{"formula": "orthorhombic Au₁₀Al₂Bi", "sg": "Fmmm", "xc": "r²SCAN", "nearest neighbours (Au–Al) [Å]": 2.63, "nearest neighbours (Au–Au) [Å]": 2.82, "nearest neighbours (Au–Bi) [Å]": 2.98}
{"formula": "Mn6GaSnC2", "sg": "P4/mmm", "xc": "r²SCAN", "nearest neighbours (Mn–C) [Å]": 1.99, "nearest neighbours (Mn–Ga) [Å]": 2.80, "nearest neighbours (Mn–Sn) [Å]": 2.89}
{"formula": "C22H28I4N4O2PtS2", "sg": "P-1", "xc": "r2SCAN+rVV10", "nearest neighbours (N–H) [Å]": 1.01, "nearest neighbours (H–C) [Å]": 1.08, "nearest neighbours (C–O) [Å]": 1.23, "nearest neighbours (N–C) [Å]": 1.32, "nearest neighbours (C–C) [Å]": 1.38, "nearest neighbours (C–S) [Å]": 1.70}
{"formula": "BaRh4Sb2O12", "sg": "I4/m", "xc": "r²SCAN", "nearest neighbours (Sb–O) [Å]": 1.95, "nearest neighbours (Rh–O) [Å]": 2.00, "nearest neighbours (Ba–O) [Å]": 2.76}
{"formula": "hexagonal Ca₂La₃Bi₃", "sg": "P6₃/mcm", "xc": "r2SCAN+rVV10", "nearest neighbours (La–Bi) [Å]": 3.26, "nearest neighbours (Ca–Bi) [Å]": 3.38}
{"formula": "orthorhombic caesium ferrate", "sg": "Pnma", "xc": "r2SCAN+U", "nearest neighbours (Fe–O) [Å]": 1.64, "nearest neighbours (Cs–O) [Å]": 3.02}
{"formula": "VCo2Ir", "sg": "P4/mmm", "xc": "r²SCAN", "nearest neighbours (Co–Co) [Å]": 2.56, "nearest neighbours (V–Ir) [Å]": 2.56}
{"formula": "orthorhombic Mg₆Ir₅Cu", "sg": "Cmmm", "xc": "r²SCAN", "nearest neighbours (Mg–Ir) [Å]": 2.65, "nearest neighbours (Mg–Cu) [Å]": 2.68}
{"formula": "SrNi2Si", "sg": "P63/mmc", "xc": "r²SCAN", "nearest neighbours (Ni–Si) [Å]": 2.34, "nearest neighbours (Sr–Ni) [Å]": 2.98}
{"formula": "orthorhombic Ta₃SiTe₆", "sg": "Pnma", "xc": "r2SCAN+rVV10", "nearest neighbours (Si–Te) [Å]": 2.69, "nearest neighbours (Ta–Si) [Å]": 2.71, "nearest neighbours (Ta–Te) [Å]": 2.74}
{"formula": "rhombohedral Ba₇Ir(BO₃)₆", "sg": "R3̄", "xc": "r²SCAN", "nearest neighbours (B–O) [Å]": 1.36, "nearest neighbours (Ir–O) [Å]": 2.03, "nearest neighbours (Ba–O) [Å]": 2.64}
{"formula": "Ce3Al", "sg": "P21/m", "xc": "r²SCAN", "nearest neighbours (Ce–Ce) [Å]": 2.77, "nearest neighbours (Ce–Al) [Å]": 3.11}
{"formula": "rhombohedral NaLi₂TlF₆", "sg": "R3", "xc": "r²SCAN", "nearest neighbours (Li–F) [Å]": 1.91, "nearest neighbours (Tl–F) [Å]": 2.15, "nearest neighbours (Na–F) [Å]": 2.23}
{"formula": "LaAg2Ga2", "sg": "P4/nmm", "xc": "r²SCAN", "nearest neighbours (Ag–Ga) [Å]": 2.55, "nearest neighbours (La–Ag) [Å]": 3.38}
{"formula": "tetragonal YRu₂As₂", "sg": "I4/mmm", "xc": "r²SCAN", "nearest neighbours (Ru–As) [Å]": 2.42, "nearest neighbours (Y–As) [Å]": 3.21}
{"formula": "tetragonal ZrPd₆Sn", "sg": "P4/mmm", "xc": "r²SCAN", "nearest neighbours (Pd–Pd) [Å]": 2.81, "nearest neighbours (Zr–Pd) [Å]": 2.81, "nearest neighbours (Pd–Sn) [Å]": 2.83}
{"formula": "orthorhombic KRaAs", "sg": "Pnma", "xc": "r2SCAN+rVV10", "nearest neighbours (Ra–As) [Å]": 3.36, "nearest neighbours (K–As) [Å]": 3.46}
{"formula": "hexagonal K₃Si(NO₃)F₆", "sg": "P6₃/mmc", "xc": "r²SCAN", "nearest neighbours (N–O) [Å]": 1.25, "nearest neighbours (Si–F) [Å]": 1.69, "nearest neighbours (K–F) [Å]": 2.82, "nearest neighbours (K–O) [Å]": 2.82}
{"formula": "orthorhombic La₃Rh₃Si₂", "sg": "Pnma", "xc": "r²SCAN", "nearest neighbours (Rh–Si) [Å]": 2.40, "nearest neighbours (La–Rh) [Å]": 2.79}
{"formula": "CsIF2", "sg": "P63/mmc", "xc": "r²SCAN", "nearest neighbours (I–F) [Å]": 2.10, "nearest neighbours (Cs–F) [Å]": 3.03}
{"formula": "orthorhombic CsBa₂SnS₄", "sg": "Cmcm", "xc": "r2SCAN+rVV10", "nearest neighbours (Sn–S) [Å]": 2.45, "nearest neighbours (Ba–S) [Å]": 3.09, "nearest neighbours (Cs–S) [Å]": 3.70}
{"formula": "monoclinic Ca₄CdO₅", "sg": "C2/m", "xc": "r²SCAN", "nearest neighbours (Ca–O) [Å]": 2.36, "nearest neighbours (Cd–O) [Å]": 2.40}
{"formula": "SnTe2", "sg": "Pbca", "xc": "r2SCAN+rVV10", "nearest neighbours (Te–Te) [Å]": 2.78, "nearest neighbours (Sn–Te) [Å]": 3.18}
{"formula": "orthorhombic Mg₅Ag₂", "sg": "Ibam", "xc": "r²SCAN", "nearest neighbours (Mg–Ag) [Å]": 2.80}
{"formula": "cubic Rb₃ScCl₆", "sg": "Fm3̄m", "xc": "r2SCAN+rVV10", "nearest neighbours (Sc–Cl) [Å]": 2.47, "nearest neighbours (Rb–Cl) [Å]": 3.01}
{"formula": "InF3", "sg": "Pnma", "xc": "r²SCAN", "nearest neighbours (In–F) [Å]": 2.07}
{"formula": "tetragonal MgIrZn₂", "sg": "I4/mmm", "xc": "r²SCAN", "nearest neighbours (Mg–Ir) [Å]": 2.69, "nearest neighbours (Zn–Zn) [Å]": 2.69}
{"formula": "VMn5Si2", "sg": "R-3m", "xc": "r²SCAN", "nearest neighbours (Mn–Mn) [Å]": 2.42, "nearest neighbours (Mn–Si) [Å]": 2.42, "nearest neighbours (V–Mn) [Å]": 2.45}
{"formula": "monoclinic MnRuPt₆", "sg": "C2/m", "xc": "r²SCAN", "nearest neighbours (Mn–Pt) [Å]": 2.76, "nearest neighbours (Ru–Pt) [Å]": 2.76}
{"formula": "monoclinic Hf₃Ni₃PdAs₄", "sg": "Pm", "xc": "r²SCAN", "nearest neighbours (Ni–As) [Å]": 2.34, "nearest neighbours (Pd–As) [Å]": 2.50, "nearest neighbours (Hf–As) [Å]": 2.59}
{"formula": "tetragonal La₄Ga₂O", "sg": "I4/mmm", "xc": "r²SCAN", "nearest neighbours (La–O) [Å]": 2.43, "nearest neighbours (La–Ga) [Å]": 3.06}
{"formula": "tetragonal La₂MgPt₄Zn₃", "sg": "P4̄m2", "xc": "r²SCAN", "nearest neighbours (Pt–Zn) [Å]": 2.53, "nearest neighbours (Mg–Pt) [Å]": 2.65, "nearest neighbours (La–Zn) [Å]": 3.21}